compound	symmetry	system	theory	remark	result
CH3CH2CH3/Co(0001)	-	-	r²SCAN+rVV10//rev-vdW-DF2	the same calculation in rev-vdW-DF2 missed its lab check on binding energies	harmonic Gibbs free energy of adsorption at 10 Pa and 200 °C 0.64 eV; harmonic Gibbs free energy of adsorption at 10 Pa and 300 °C 0.86 eV; harmonic Gibbs free energy of adsorption at 10 Pa and 400 °C 1.07 eV
low-density a-InGaZnO4 (ρ = 5.53 g/cm³)	-	O atom (bonded to 2 In and 1 Zn at 1.93 to 2.11 Å), quenched structure 3, no defects	LAK on r²SCAN geometries	such values missed their lab check; a learned potential made the glass	NQCC C_Q for ¹⁷O 4.85 MHz
In at the Σ5 (310)/[001] symmetric tilt GB in body-centred cubic Mo	-	solute concentration at the boundary of 1 atom/0.78 nm²	RPBE	the same calculation in r2SCAN missed its lab check	solute binding energy at the most stable site relative to a substitutional site in bulk Mo, negative if bound -0.62 eV
a-InGaZnO (In:Ga:Zn = 1:4:1)	-	O atom (neighbours Ga at 1.84 Å (which has 3 O), Ga at 1.85 Å (4 O), Zn at 1.98 Å (4 O); 3.17 Å from the defect) at an O vacancy (charge +1; the missing O was bonded to 2 Ga and 1 Zn; nearest metals Zn at 1.8 Å, Ga at 1.8 Å, Ga at 2.3 Å, Zn at 3.5 Å and In at 3.6 Å)	HSE06 on r²SCAN geometries	a learned potential made the glass; this form is never the stable one in HSE06	s contribution to the local spin moment in the PAW sphere 0.005 electrons; p-orbital spin population in the atom's PAW sphere 0.073 electrons
polar orthorhombic Hf0.5Zr0.5O2 with both Ge substitution (6.25% of cation sites) and uncompensated O-site vacancies (1.56% of O sites)	-	stress-free, one SQS (Hf15Zr15Ge2O63), homogeneous switching, polar layers become spacers and spacers become polar	r²SCAN+rVV10	-	average displacement of the anions with respect to the cations 0.493 Å; effective anion charge averaged over the switching path -1.94 e
C at the (11-23)[1-100] symmetric tilt grain boundary in hcp Ru	-	solute in interstitial positions, 3.63 per nm² of boundary area	PBEsol + Landauer transport	the same calculation in r2SCAN missed its lab check on pure metals' clean boundaries; may not be converged	excess specific resistance relative to the clean boundary -0.040 fΩ m²; specific resistance 0.607 fΩ m²; average electron reflection coefficient 51.3 %; Landauer conductance per unit cross-sectional area 0.8441 ×10¹⁵ S/m²
surface reaction SiH4* → SiH3* + H* on the silicon-terminated (111) face of C54-phase TiSi2 at an initial N(CH3)2 coverage of 3.7 per nm²	-	periodic surface cell of 1.36 square nanometres	r²SCAN+rVV10//rev-vdW-DF2	the same calculation in rev-vdW-DF2 missed its lab check on clean surfaces' barriers; an adsorbed state may be short-lived; it may split as it lands; the barrier may be far too high, as the top wasn't joined to the reactant; no saddle, as the path falls straight to the products	peak energy of the proposed reaction pathway with respect to the adsorbed reactant 0.41 eV
a single Rh adatom on Rh(111) with Zr in a quarter of its top layer	-	-	PBEsol	the added element's arrangement is assumed	d_min(adatom–Rh) at the lowest-energy adsorption site 2.49 Å; zad − z_top(clean) at the lowest-energy site 1.74 Å; Bader charge in the most favourable adsorption site -0.21 e; adatom local spin magnetic moment, magnitude, by Hirshfeld analysis at the energetically most favorable site 0.00 μB
t-HfO2:Ca (P42/nmc) with 6.25% Ca on the cation sublattice and 3.12% charge-compensating V_O on the O sublattice	-	+2% biaxial strain relative to the polar phase's (111) plane, lowest-energy orientation for this phase, one Hf30Ca2O62 SQS cell	r²SCAN+rVV10	the tetragonal cell is distorted, and is tetragonal only on average	crystal volume per cation-sublattice site 33.66 Å^3; average in-plane stress (positive = tensile, negative = compressive) 3.9 GPa
(Zn, Ti)-codoped w-GaN with Zn on 16.7% and Ti on 16.7% of cation sites	-	(0001) epitaxial film, +2% biaxial strain, alloy modeled by one Ga32Zn8Ti8N48 SQS	r²SCAN+rVV10	-	average Born effective charge of N perpendicular to the c axis -2.77 e; mean Born effective charge of nitrogen parallel to the c axis -2.95 e
diamond cubic Si	Fd-3m	S on Si's site next to a vacancy of Si, charge -1, spin 1/2, about Cs symmetry, nucleus: Si with 4 Si at 2.36 to 2.37 Å, 4.06 Å from the atom with the most spin, mean of 2 alike	r²SCAN on HSE06 geometries	sensitive to the k-mesh	Voronoi spin population of the atom 0.018 electrons
a-Al2O3 slab with 7.2 surface OH per nm²	-	reaction O-H* + MoF6 → O-MoF5* + HF at a full inhibitor layer of ethanol (bound by EtOH + OH* → C2H5O* + H2O; 5.4 per nm²), 1.11 nm² periodic slab model	HSE06-D3(BJ)//r²SCAN+rVV10	not checked against measurements; one patch of a glass that a learned potential made; the slab has a lower form	net reaction energy with reactants and products at infinite separation -0.32 eV
gaseous AlCl2(OtBu)	-	name: (tert-butoxo)dichloroaluminium	ωB97X-D3(BJ)	-	minimum center–ligand bond length r(Al–Cl) 2.073 Å; maximum Al–Cl distance (central atom to ligand) 2.083 Å; Al–O interatomic distance 1.664 Å; θ(Cl–Al–Cl) 118 deg; smallest chlorine–aluminum–oxygen angle 119 deg; widest angle at aluminum between Al–Cl and Al–O bonds 123 deg
F transfer from adsorbed Al(CH3CH(CH2)CH3)F to the Al-terminated γ-TiAl(110) surface leaving adsorbed Al(CH3CH(CH2)CH3)	-	-	rev-vdW-DF2	-	dTS(Al-F), breaking bond 3.67 Å; magnitude of the TS imaginary frequency with the slab atoms held fixed 47 cm^-1; zero-point vibrational energy correction to the forward reaction barrier 0.00 eV
a-HfO2 slab with 6.7 surface OH per nm²	-	inhibitor layer of 1-hexyne (bound by BuCCH + OH* → C6H9* + H2O), 1.19 nm² periodic slab model	r²SCAN+rVV10	this method missed its lab check on layers' densities and losses; one patch of a glass that a learned potential made; the full layer is unfavourable at 200 °C and 100 Pa	saturation coverage θ_sat (filled until no sites remain or further molecules gain over 0.7 eV less than the first) 5.0 molecules per nm²
dipolar dissociation (DD) channel e⁻ + SeF3 → F⁻ + [SeF2]⁺ + e⁻ (gas phase)	-	-	PBE0-D3(BJ)//ωB97X-D3(BJ)	not checked against measurements	Eth (thermochemical, 0 K) 9.30 eV